We ran TM on AsAuCa (Amm2, No. 38) and found that its DOS within ~0.4 eV of EF is 0.263 states/eV per atom.
When Nb2PdS4SeTe (Cm, No. 8) is calculated with MGGAC, the DOS within ~0.4 eV of EF is 0.147 states/eV per atom.
We ran r2SCAN meta-GGA on C3NbTaTi (P4mm, No. 99) (at the lattice parameters of VTaNbC3) and found that its DOS within ~0.4 eV of EF is 0.291 states/eV per atom.
When BaSrCuO2Se (I4/mmm) is calculated with r2SCAN meta-GGA, the DOS within ~0.4 eV of EF is 0.321 states/eV per atom, the max. Γ phonon freq. (computed cell) is 474.6 cm-1 and the mixing energy relative to Ba2CuO2Se and Sr2CuO2Se in the P4/mmm structure is 16.28 meV/atom.
When CaAg3Ga2 (Cmmm) is calculated with r²SCAN+SOC, the DOS within ~0.4 eV of EF is 0.335 states/eV per atom.
We ran optB86b-vdW on CuSn2 (I4/mcm, No. 140) and found that its DOS within ~0.4 eV of EF is 0.406 states/eV per atom.
We ran optB88-vdW on C6HfNb3Si2 (P3m1, No. 156) (at the lattice parameters of HfTi3Si2C6) and found that its DOS within ~0.4 eV of EF is 0.389 states/eV per atom.
When Nb3Mo2Rh (P4/mmm) is calculated with DFT (PBEsol), the DOS within ~0.4 eV of EF is 0.720 states/eV per atom and the max. Γ phonon freq. (computed cell) is 256.6 cm-1.
When Ge4Nb3TiZr4 (I-42m, No. 121) is calculated with vdW-DF2, the DOS within ~0.4 eV of EF is 0.638 states/eV per atom.
When Al4Co3Pt (R3, No. 146) is calculated with DFT (PBEsol), the DOS within ~0.4 eV of EF is 0.782 states/eV per atom, the spin polarization near the Fermi level is -8.81 %, the isotropic shear modulus μ (Hill approximation) is 79.69 GPa, the E_VRH is 207.7 GPa, the max. Γ phonon freq. (computed cell) is 405.1 cm-1 and the maximum local spin moment is 0.256 μB.
We ran r2SCAN meta-GGA on ordered Mg0.5Cd0.5Sc4Zr (I4/mmm, No. 139) (ε_biax = +1.6% in the (110) plane, all other strains zero) and found that its DOS within ~0.4 eV of EF is 1.363 states/eV per atom, its elastic strain energy is 5.728 meV/atom and its ⟨σ∥⟩ (tension positive) is 2.274 GPa.
We ran DFT-LDA on Mo4S3Se7Sn (P3m1, No. 156) and found that its DOS within ~0.4 eV of EF is 0.586 states/eV per atom.
When Ba2SrPd6Sn3 (C2/m) is calculated with MS1, the DOS within ~0.4 eV of EF is 0.515 states/eV per atom.
When Ag2AuIn6Ni3 (R-3, No. 148) is calculated with DFT (PBEsol), the DOS within ~0.4 eV of EF is 0.471 states/eV per atom, the isotropic shear modulus μ (Hill approximation) is 25.85 GPa, the E_VRH is 70.92 GPa, the max. Γ phonon freq. (computed cell) is 228.8 cm-1, the mixing energy relative to NiAuIn2 and NiAgIn2 in the P-3m1 structure is 0.817 meV/atom and the Poisson's ratio (Hill) is 0.372.
When Pd3Ti (I4/mmm, No. 139) is calculated with DFT-LDA, the DOS within ~0.4 eV of EF is 0.643 states/eV per atom.
We ran r2SCAN meta-GGA on ordered Ba0.5Ca1.5IrAgN (Fmmm, No. 69) and found that its DOS within ~0.4 eV of EF is 0.367 states/eV per atom, its max. Γ phonon freq. (computed cell) is 874.9 cm-1 and its mixing energy relative to Ba2IrAgN and Ca2IrAgN in the P4/mmm structure is 51.88 meV/atom.